| Formula | Case | Functional | Remark | Result |
|---|---|---|---|---|
| bare rutile TiO2(110) | surface Ti atom (bonded to 5 O, and to N of the adsorbate; 1.2 Å below the adsorbate-free surface's top heavy atom; one of 2 alike) beside reacted Hf(NMe2)4 (split into C6H18HfN3 (on O and Ti) and C2H6N (on Ti)), coverage 0.87 per nm² | PBEsol ΔSCF on r2SCAN+rVV10 geometries | its lab check passed, but had no case like this; its calibration, in a metal, may not carry over; other products may be lower; less sure, as electrons probably drifted into a level that the hole pulls down; less sure for a transition metal in a compound | Ti 2p3/2 BE (vs. E_vac of the adsorbate-free surface, one-point calibration to experiment) 463.36 eV |
| Ti3AlC(001)/m-HfO2(001)/Ti3AlC(001) MIM structure | Ti atom (bonded to 2 C at 2.02 Å, 1 F at 2.14 Å and 2 Al at 2.77 to 2.88 Å; bonded to the added F; 2.1 Å into the electrode from the electrode's other outer plane) at interstitial F (4.1 Å into the electrode from the electrode's outer plane) in a stack | PBEsol ΔSCF on r2SCAN geometries | atoms' shifts narrowly missed their lab check; one small model of the interface; the stack's own moments are left out | Fermi-level-referenced Ti 2p3/2 binding energy (calibrated with one measured line) 454.65 eV; ΔBE of Ti 2p (reference: mean line inside the electrode, defect absent) 0.06 eV; initial-state contribution to the Ti 2p core-level shift relative to the mean line position inside the electrode without the defect 0.02 eV; ΔE_B(Ti 2p), final-state component, with zero at the mean line inside the electrode of the defect-free stack 0.04 eV |
| Ti(0001) (clean surface) | surface Ti atom (bonded to H and 9 Ti, and to 2 O of the adsorbate; 0.1 Å below the adsorbate-free surface's top heavy atom) beside reacted HCOOH (split into CHO2 (on Ti) and H (on Ti)), surface concentration Γ = 0.84 nm⁻² | PBEsol ΔSCF on r2SCAN+rVV10 geometries | its lab check passed, but had no case like this; other products may be lower | Ti 2p3/2 BE (vs. E_F, one-point calibration to experiment) 453.91 eV; Ti 2p3/2 core-level shift with respect to the substrate line 0.18 eV |
| TiSi2(001) (Strukturbericht C54, clean surface) | surface Ti atom (bonded to H and 8 Si, and to C and Si of the adsorbate; level with the adsorbate-free surface's top heavy atom) beside reacted SiMe3(OMe) (split into C3H9Si (on Si and Ti) and CH3O (on Ti)), surface concentration Γ = 0.64 nm⁻² | r2SCAN ΔSCF on r2SCAN+rVV10 geometries | its lab check passed, but had no case like this; the thin slab distorts; the surface is metastable, as it has a lower form; its calibration, in a metal, may not carry over; other products may be lower | Ti 2p3/2 BE (vs. E_F, one-point calibration to experiment) 453.84 eV |
| amorphous SiO2 between TiN(001) electrodes with 1.7 more O per nm² | added Ti atom (bonded to 4 O at 1.85 to 2.02 Å and 1 N at 2.05 Å; 2.1 Å into the amorphous SiO2 from the electrode's outer plane) at Ti on Si's site (2.1 Å into the amorphous SiO2 from the electrode's outer plane) in a stack | LAK ΔSCF on r2SCAN geometries | atoms' shifts narrowly missed their lab check; one small model of the interface; a final state screened by an electron from the metal, up to 1 eV under the poorly screened one | Fermi-level-referenced Ti 2p3/2 binding energy (calibrated with one measured line) 455.91 eV; ΔBE of Ti 2p (reference: mean line inside the electrode, defect absent) 0.94 eV |
| pristine TiN (100) facet | surface Ti atom (bonded to 5 N, and to Si of the adsorbate; level with the adsorbate-free surface's top heavy atom) beside the adsorbed product of the step SiH2I2 → SiH2I* + I*, surface concentration Γ = 0.86 nm⁻² | RPBE ΔSCF on r2SCAN+rVV10 geometries | its lab check passed, but had no case like this; the program warned about the relaxation's electronic state; its calibration, in a metal, may not carry over; the product may have lower forms | Ti 2p3/2 BE (vs. E_F, one-point calibration to experiment) 454.82 eV |
| monoclinic ZrO2(010) between TiN(001) electrodes with 5.5 more O per nm² | Ti atom (bonded to 5 N at 1.96 to 2.19 Å and 1 Cl at 2.49 Å; bonded to the added Cl; 2.4 Å into the electrode from the electrode's outer plane) at Cl on N's site (in the electrode's outer plane) in a stack | LAK ΔSCF on r2SCAN geometries | atoms' shifts narrowly missed their lab check; one small model of the interface | Fermi-level-referenced Ti 2p3/2 binding energy (calibrated with one measured line) 454.97 eV; ΔBE of Ti 2p (reference: mean line inside the electrode, defect absent) 0.05 eV |
| pristine MgO (100) facet | Ti atom (in Cl3Ti; bonded to 3 Cl, and to 2 O of the surface) of the adsorbed product of the step TiCl4 → TiCl3* + Cl*, surface concentration Γ = 0.71 nm⁻² | r2SCAN ΔSCF on r2SCAN+rVV10 geometries | its lab check passed, but had no case like this; its calibration, in a metal, may not carry over; the product may have lower forms; less sure, as electrons probably drifted into a level that the hole pulls down; less sure for a transition metal in a compound | Ti 2p3/2 BE (vs. E_vac of the adsorbate-free surface, one-point calibration to experiment) 461.69 eV |
| Ir(111)-(2×2) with 0.25 ML of O in fcc sites | Ti atom (bonded to 4 F, and to O of the surface) of intact adsorbed TiF4, surface concentration Γ = 0.98 nm⁻² | r2SCAN ΔSCF on r2SCAN+rVV10 geometries | its lab check passed, but had no case like this; partly dissociated, with a bond stretched by over 18%; its calibration, in a metal, may not carry over; a bond of the surface opens; less sure for a transition metal in a compound | Ti 2p3/2 BE (vs. E_F, one-point calibration to experiment) 456.27 eV |
| m-phase HfO2(010) film between TiN(001) contacts with 3.7 added oxygen atoms per square nanometer | Ti atom (bonded to 6 N at 1.84 to 2.40 Å; bonded to the added N; 0.3 Å outside the electrode's outer plane) at N on O's site (2.1 Å into the monoclinic HfO2(010) from the electrode's outer plane) in a stack | PBEsol ΔSCF on r2SCAN geometries | atoms' shifts narrowly missed their lab check; one small model of the interface | Fermi-level-referenced Ti 2p3/2 binding energy (calibrated with one measured line) 456.10 eV; ΔBE of Ti 2p (reference: mean line inside the electrode, defect absent) 0.67 eV; initial-state contribution to the Ti 2p core-level shift relative to the mean line position inside the electrode without the defect 0.28 eV; ΔE_B(Ti 2p), final-state component, with zero at the mean line inside the electrode of the defect-free stack 0.39 eV |
| Mo(110) (clean surface) | Ti atom (bonded to 4 Br, and to 4 Mo of the surface) of intact adsorbed TiBr4, surface concentration Γ = 0.89 nm⁻² | RPBE ΔSCF on r2SCAN+rVV10 geometries | its lab check passed, but had no case like this; partly dissociated, with a bond stretched by over 18%; its calibration, in a metal, may not carry over; at best metastable, as a reacted form is lower; less sure for a transition metal in a compound | Ti 2p3/2 BE (vs. E_F, one-point calibration to experiment) 453.94 eV |